NaCl-type ThSe by isotropic Eliashberg theory in PBEsol -> isotropic Migdal–Eliashberg critical temperature 0.0 K [expt.: superconducting temperature = 1.7 K]
Ta2O5 [I-4] by DFT (PBEsol) -> density 7.67 g cm⁻³ [expt.: Ta2O5 (phase not stated): density = 8.2 g/cm³ (printed as specific gravity)]
Rb2LiSb [P63/mmc] by r²SCAN with independent particles and r²SCAN's gap -> high-frequency dielectric constant ε_∞ in the independent-particle approximation 6.53, polarization-dependent absorption edge shift 0.52 eV
TeO2 [Fdd2] by r²SCAN, static, by perturbation theory -> static Kurtz–Perry effective NLO coefficient d_KP 4.01 pm/V, static SHG d_max (parallel polarizations) 6.25 pm/V
ScBeSi [P4/nmm] by linear response in PBEsol -> electron-phonon interaction constant λ 0.41
LaTh2 [I4/mmm] by linear response in PBEsol -> electron-phonon interaction constant λ 1.15
CsNbO2F2 [P4/mmm] by r²SCAN+rVV10 -> density 4.89 g cm⁻³, energy above the lowest-energy combination of other phases 5 meV/atom, cohesive energy per atom 5.65 eV atom⁻¹
TiGeSi [Cmcm] by r2SCAN meta-GGA -> atomic volume 15 Å³ per atom
CsBaLaF6 [I4mm] by r2SCAN meta-GGA -> ε_s 8
Tl2BaS2 [R-3m] by r²SCAN+rVV10 with independent particles and r²SCAN+rVV10's gap -> high-frequency dielectric constant ε_∞ in the independent-particle approximation 7.51, polarization-dependent absorption edge shift 0.40 eV
Li16In2S7 [I4/mmm], wavelength: 633, thickness: 10 by r2SCAN meta-GGA -> variation of reflectance R with polarisation at 633 nm 28 points
(HF)2(OF2) [Cm] by r²SCAN+rVV10 -> formation energy per atom -0.9 eV atom⁻¹